Simulation summary

Q: What does r²SCAN+rVV10 give for the reaction AsH3(g) → AsH2* + H* (dissociative adsorption) at the two atoms of one dimer (bare Si and bare Si) on clean Si<sub>0.75</sub>Ge<sub>0.25</sub>(001)-(2×1), coherently strained to the Si lattice constant (−1.0%) (2.36 nm² slab cell) (remark: this method missed its lab check on barriers; one random arrangement of the alloy)?
A: The activation barrier (from the adsorbed state) is 0.63 eV, the transition-state energy (relative to the separated reactants) is -0.37 eV and the reverse barrier is 2.08 eV.

Q: What does optB88-vdW//r²SCAN+rVV10 give for bis(cyclopentadienyl)dimethylhafnium adsorbed on a full inhibitor layer of 3-hexyne (bound by hexyne → C6H9* + ½ H2; 3.4 per nm²) on pristine W(110) (lateral cell area: 1.48 nm²) (remark: not checked against measurements)?
A: The molecular adsorption energy (negative if bound) is -0.76 eV.

Q: What does r²SCAN+rVV10 give for one W atom on free-standing monolayer 1T-PtS2 with one S vacancy in the upper face (at its deepest site) (remark: a lower state that displaces an atom of the sheet isn't counted)?
A: The height above the sheet's mid-plane is 0.22 Å, the Bader charge of W is 1.52 e, the Hirshfeld moment of W is 1.11 μB, the net spin moment is 2 μB, the shortest W-S distance is 2.39 Å and the shortest W-Pt distance is 2.41 Å.

Q: What does B2GP-PLYP-D3(BJ)//ωB97X-D3(BJ) give for the gas-phase ion-pair formation e⁻ + InMe(O2CH) → InMe⁺ + O2CH⁻ + e⁻ (remark: not checked against measurements)?
A: The thermochemical threshold energy at 0 K is 6.81 eV.

Task: estimate the unimolecular rate theory on CCSD(T)//PBE0-D3(BJ) result for gaseous Si(CH3)3(OC(CF3)(CHC(CF3)(O))) (partial pressure 10 Pa in 100 Pa of N<sub>2</sub>) (remark: the same calculation in ωB97M-V missed its lab check on main-group rates; faster routes may be missing).
Answer: log10 of an upper bound on the total one-step unimolecular decomposition rate in s⁻¹ (100 °C) -3.3, log10 of an upper bound on the total one-step unimolecular decomposition rate in s⁻¹ (200 °C) 1.1, log10 of an upper bound on the total one-step unimolecular decomposition rate in s⁻¹ (300 °C) 3.9, log10 of an upper bound on the total one-step unimolecular decomposition rate in s⁻¹ (400 °C) 5.9 and temperature at which an upper bound on the total one-step unimolecular decomposition rate reaches 0.01 s⁻¹ 125 °C

Q: What does DFT (r2SCAN) give for a Ga atom (bonded to 4 O; 3.46 Å from the defect) at interstitial H (charge -1; as H on metal; nearest metals In at 1.8 Å, In at 2.1 Å, Zn at 2.6 Å, Ga at 3.1 Å and In at 3.2 Å) in amorphous In-Ga-Zn-O (In:Ga:Zn = 3:1:2) (remark: such values missed their lab check; a learned potential made the glass; usually not the lowest form at this charge)?
A: The quadrupole coupling C_Q of ⁷¹Ga is 7.8 MHz and the field-gradient asymmetry η is 0.68.

Q: What does PBEsol ΔSCF on r²SCAN+rVV10 geometries give for the pristine (110) facet of rutile-type GeO<sub>2</sub> (remark: its lab check passed, but had no case like this; a 3p hole stands in for the 3d one)?
A: The core-level Ge 3d5/2 binding energy (interior line, about 6 Å deep, from the vacuum level, calibrated to one measured line) is 38.25 eV.

Task: estimate the PBEsol ΔSCF on HSE06 geometries result for the mean line of the regular Hf atoms inside the amorphous HfO2 in a stack of all-amorphous HfO<sub>2</sub>-on-InGa<sub>3</sub>Zn<sub>2</sub>O<sub>8</sub> stack (remark: one small model of the interface).
Answer: difference of the Hf 4f binding energy from that of gaseous HfF4 (the solid's counted from the valence band maximum of amorphous InGa3Zn2O8, and the gas's from the vacuum level) -10.57 eV

Task: estimate the PBEsol + Boltzmann transport with a constant mean free path result for LaOs<sub>4</sub>Sb<sub>12</sub> [Im-3] (at the r2SCAN equilibrium geometry) (remark: not checked against measurements).
Answer: transverse orbital magnetoresistance Δρ/ρ (averaged over three axes, with field times mean free path at 100 T nm) 2.6 %, transverse orbital magnetoresistance Δρ/ρ (averaged over three axes, with field times mean free path at 1000 T nm) 58 %, longitudinal orbital magnetoresistance Δρ/ρ (averaged over three axes, with field times mean free path at 100 T nm) 1.5 % and longitudinal orbital magnetoresistance Δρ/ρ (averaged over three axes, with field times mean free path at 1000 T nm) 26 %

Task: estimate the LAK ΔSCF on r²SCAN geometries result for an In atom (with a share of the trapped electrons; neighbours O at 2.12, 2.13, 2.14 and 2.18 Å; nearest metal In at 3.08 Å; 1.67 Å from the defect) at an O vacancy (charge 0; the missing O was bonded to 2 In and 1 Ga; nearest metals In at 1.7 Å, In at 1.8 Å, Ga at 2.4 Å, Ga at 3.5 Å and In at 3.7 Å) in a-InGaZnO<sub>4</sub> cooled at a rate of 270 × 10¹² K/s (remark: not checked against measurements; a learned potential made the glass; includes a lasting rearrangement of the glass).
Answer: core-level In 3d binding-energy shift (relative to its element's mean in the defect-free film) -0.21 eV

Task: estimate the LAK on r²SCAN geometries result for a Zn atom (neighbours O at 1.92, 1.97, 1.99 and 2.03 Å; H at 2.02 Å; nearest metal Zn at 2.94 Å; 2.02 Å from the defect) at interstitial H (charge 0; as H on metal; nearest metals Zn at 1.8 Å, Zn at 2.0 Å, In at 2.4 Å, Zn at 2.6 Å and In at 3.0 Å) in amorphous In-Ga-Zn-O (In:Ga:Zn = 1:1:4) (remark: a learned potential made the glass; the structure isn't a minimum in HSE06; this form is never the stable one in HSE06).
Answer: net s spin on the atom (in its PAW sphere) -0.005 electrons, net p spin on the atom (in its PAW sphere) -0.003 electrons and net d spin on the atom (in its PAW sphere) 0.039 electrons

Q: What does CCSD(T)//ωB97X-D3(BJ) give for gaseous S(OH)(OiPr) (name: hydroxo(isopropoxo)sulfur) (remark: not checked against measurements)?
A: The vertical ionization energy is 8.81 eV, the adiabatic ionization energy is 8.19 eV, the adiabatic electron affinity (the anion is rearranged) is 1.24 eV and the anion vertical detachment energy (the anion is rearranged) is 2.10 eV.

Task: estimate the harmonic transition-state theory on r²SCAN+rVV10//rev-vdW-DF2 result for the reaction cyclo[BBB]* → BBB* on Ru(10-15) (remark: the same calculation in rev-vdW-DF2 missed its lab check on barriers).
Answer: log10 of the forward rate constant in s⁻¹ (200 °C) 10.5, log10 of the forward rate constant in s⁻¹ (300 °C) 11.0, log10 of the forward rate constant in s⁻¹ (400 °C) 11.3 and log10 of the backward rate constant in s⁻¹ (300 °C) 5.6

Task: estimate the DFT (r2SCAN) result for an In atom (bonded to 5 O; 3.22 Å from the defect) at interstitial H (charge +1; as a hydroxyl; nearest metals In at 2.6 Å, In at 2.7 Å, Zn at 2.9 Å, In at 3.2 Å and In at 3.3 Å) in amorphous In-Ga-Zn oxide (In:Ga:Zn = 4:2:3) (remark: such values missed their lab check, which had only other elements; a learned potential made the glass).
Answer: quadrupole coupling C_Q of ¹¹⁵In 276 MHz and field-gradient asymmetry η 0.65

Q: What does rev-vdW-DF2 give for the reaction Rh(acac)(cod)* → Rh(CH3C(O)CHC(CH2)O)(cod)* + H* on Rh(111) precovered with 5.7 NH per nm² (1.57 nm² cell, acac: acetylacetonate, cod: 1,5-cyclooctadiene) (remark: this method missed its lab check on clean surfaces' barriers)?
A: The activation barrier from the adsorbed reactant is 1.31 eV.

Q: What does DFT (r2SCAN) give for a Ga atom (bonded to 4 O; to 5 O without the defect; 3.83 Å from the defect) at interstitial H (charge -1; as a hydroxyl; nearest metals Ga at 2.5 Å, In at 2.6 Å, Ga at 2.7 Å, In at 2.7 Å and In at 3.5 Å) in In-Ga-O in the amorphous phase (In:Ga at. ratio 1:2) (remark: such values missed their lab check; a learned potential made the glass; metals trap two of the electrons, and in HSE06 such forms are almost never as stable as charge +1; includes a lasting rearrangement of the glass)?
A: The quadrupole coupling C_Q of ⁷¹Ga is 32.7 MHz and the field-gradient asymmetry η is 0.78.

Q: What does scalar-relativistic r²SCAN give for a single gas-phase pair of neutral Hf and W atoms (spin treatment: unrestricted, state: lowest found)?
A: The expectation value of S² (0.9 Å apart) is 0.00, the expectation value of S² (1 Å apart) is 0.00, the expectation value of S² (1.1 Å apart) is 0.00, the expectation value of S² (1.2 Å apart) is 0.00, the expectation value of S² (1.3 Å apart) is 0.00 and the expectation value of S² (1.4 Å apart) is 0.00.

Q: What does transition-state theory on rev-vdW-DF2 with r²SCAN+rVV10's prefactor give for a single Ru adatom on graphene under 3% of biaxial tension (remark: the same calculation in r2SCAN+rVV10 missed its lab check on barriers)?
A: The rate per path of hopping in the easiest direction (25 °C) is 5.8 s⁻¹, the rate per path of hopping in the easiest direction (100 °C) is 1600 s⁻¹, the rate per path of hopping in the easiest direction (250 °C) is 1e+06 s⁻¹ and the rate per path of hopping in the easiest direction (400 °C) is 3.6e+07 s⁻¹.

Q: What does r²SCAN+rVV10 give for the reaction O-H* + Ru(EtCp)(dmpd) → O-Ru(dmpd)* + EtCpH (first ligand exchange; dmpd = 2,4-dimethylpentadienyl) on α-cristobalite SiO<sub>2</sub>(101) with single silanols (one OH per surface Si) at 4.9 per nm² (1.63 nm² slab cell)?
A: The length of the new Ru-O bond in the product is 1.97 Å.

Q: What does r²SCAN+rVV10 give for a single Se atom on freestanding pristine hexagonal 2L-SiO<sub>2</sub> (at the transition state for permeation)?
A: The distance from the sheet's mid-plane is 1.87 Å, the Bader charge of Se is -0.09 e, the magnetic moment in the PAW sphere of Se is 1.05 μB, the shortest distance from the guest Se to the sheet's O is 2.73 Å, the shortest distance from the guest Se to the sheet's Si is 3.08 Å and the largest displacement of an atom of the sheet is 0.12 Å.

Task: estimate the ωB97M-V//ωB97X-D3(BJ) result for the dissociation of POF⁻ into PF and O⁻ in the gas phase (remark: not checked against measurements).
Answer: dissociation energy at 0 K 6.36 eV

Q: What does transition-state theory on HSE06-D3(BJ)//r²SCAN+rVV10 give for the reaction O-H* + MoOCl4 → O-MoOCl3* + HCl on hydroxylated monoclinic ZrO<sub>2</sub>(-111) with 4.5 bridging OH nm⁻² (1.33 nm² slab cell, gas phase at 10 Pa) (remark: r2SCAN+rVV10 missed its lab check on sticking probabilities; a lower path may exist)?
A: The log10 of the reaction probability per collision (250 °C) is 0.0.

Q: What does r²SCAN+rVV10 give for m-phase ZrO<sub>2</sub> (P21/c) containing lanthanum at 6.25% and tantalum at 6.25% of all cations (no applied stress, one SQS realization with cell contents Zr<sub>28</sub>La<sub>2</sub>Ta<sub>2</sub>O<sub>64</sub>)?
A: The mean Born effective charge of La is 4.35 e, the mean Born effective charge of Zr is 5.32 e, the mean Born effective charge of Ta is 6.34 e and the mean Born effective charge of O is -2.66 e.

Q: What does r²SCAN-D4//ωB97X-D3(BJ) give for the gas-phase dissociative ionization e⁻ + Ta(NEt)H3 → TaH3⁺ + NEt + 2 e⁻ (remark: not checked against measurements)?
A: The thermochemical threshold energy at 0 K is 14.25 eV.